Calculated properties

| Compound | Space group | System | Theory | Remark | Static relative permittivity | expt. |
|---|---|---|---|---|---|---|
| BGaAl3As5 | Imm2 | - | DFT-r2SCAN | doubtful | 11.4 | - |
| ZnHgCdMgTe4 | Pm, no. 6 | - | DFT-PBEsol | doubtful | 12.9 | - |
| Zn3STeSe | Cc, no. 9 | - | DFT-PBEsol | doubtful | 10.6 | - |
| ScYSbAsO8 | I-4m2, no. 119 | - | DFT-PBEsol | - | 20.0 | - |
| Ga2BP3 | Cmc21, no. 36 | ε_[010] = -1.5%, uniaxial | DFT-r2SCAN | - | 11.0 | - |
| Li2MgSiTe4 | I-42m, no. 121 | ε_[100] = +2%, uniaxial | DFT-PBEsol | - | 8.7 | - |
| VTl3Se4 | I-43m, no. 217 | - | DFT-PBEsol | - | 23.7 | - |
| Ba2ZnH6 | P-3m1 | +2.4% biaxial strain in the (0001) plane, other dimensions held | DFT-PBEsol | - | 17.0 | - |
| CaBrF | F-43m | - | r²SCAN+D3(BJ)-ATM | - | 27.5 | - |
| WIn6O12 | R-3, no. 148 | ε_[0001] = -3.6%, uniaxial | DFT-PBEsol | - | 42.6 | - |
| PN2F5 | P1, no. 1 | - | r²SCAN+D3(BJ) | doubtful | 2.0 | - |
| Rb4HCl3 | Cmmm, no. 65 | at a pressure of 4 GPa | DFT-PBEsol | - | 5.0 | - |
| TiZrGe2O8 | Immm, no. 71 | - | r²SCAN+D3(BJ)-ATM | - | 37.2 | - |
| wolframite-type magnesium tungstate | - | [100]–[010] shear strain: +2.25% | DFT-r2SCAN | - | 13.3 | unstrained MgWO4 (P2/c): static permittivity 18 (298 K, eps22 component, 5-500 kHz) |
| silicon disulfide | P3221, no. 154 | at a pressure of 1.5 GPa | DFT (LDA) | - | 9.9 | - |
| CdMg7O8 | P3m1 | - | DFT-PBEsol | - | 6.6 | - |